Simulation summary

1. chalcopyrite zinc silicon nitride: GGA-PBE ΔH_f -0.8 eV/atom
2. KNa2BN2 (I4/mmm): r2SCANh ΔH_f -0.6 eV/atom
3. NaCaIrH6 (F-43m, #216): r²SCAN ΔH_f -0.7 eV/atom
4. silver tetrachloroaluminate (AgAlCl4) (P2_1/c, #14): r2SCAN+rVV10 ΔH_f -1.5 eV/atom
5. C15 YNi2, no spin: GGA-PBE ΔH_f -0.4 eV/atom
6. Li2SrEuBi2 (P-3m1): r²SCAN ΔH_f -1.0 eV/atom
7. KBaAg2O4 (P4/mmm, #123): r²SCAN ΔH_f -1.1 eV/atom
8. Ir2CoGe (I4/mcm): r²SCAN ΔH_f -0.1 eV/atom
9. ordered Sr0.2Ca0.8O (R-3m, #166): r²SCAN ΔH_f -3.2 eV/atom
10. NiFe2VO6 (R32): r²SCAN ΔH_f -1.8 eV/atom
11. WAsOF7 (P1, #1): r2SCAN+D4 ΔH_f -2.6 eV/atom
12. Rb2GeH6 (Fm-3m, #225): r²SCAN ΔH_f -0.1 eV/atom
13. Mg4RhPt3 (P4/mmm), no spin: r²SCAN ΔH_f -0.8 eV/atom
14. LuHfTaO6 (Pca21): r²SCAN ΔH_f -3.6 eV/atom
15. CsLiMnO3 (Cmcm, #63): r2SCAN+U ΔH_f -1.9 eV/atom
16. Rb2MnCl5 (P4/mmm, #123): r²SCAN ΔH_f -1.9 eV/atom
17. Cs6Fe2Cl5F7 (P4/mmm): r2SCAN+U+rVV10 ΔH_f -2.5 eV/atom
18. BiMg2AlO6 (C2, #5): r²SCAN ΔH_f -2.3 eV/atom
19. NaNO2 (C2/c): r²SCAN ΔH_f -0.9 eV/atom; vs measured: NaNO2 (Imm2): formation enthalpy = -358.7 kJ/mol (298 K)
20. tetragonal europium orthoniobate: r²SCAN ΔH_f -3.2 eV/atom
21. SnO(OH)2 (P1, #1): r2SCAN+rVV10 ΔH_f -1.4 eV/atom
22. Al2CrO4 (Imma, #74): r2SCAN+U+rVV10 ΔH_f -2.8 eV/atom
23. NaAlSiS4 (I222, #23): HSEsol ΔH_f -1.1 eV/atom
24. Na5Mg12Al12 (I-43m, #217): GGA-PBEsol ΔH_f 0.0 eV/atom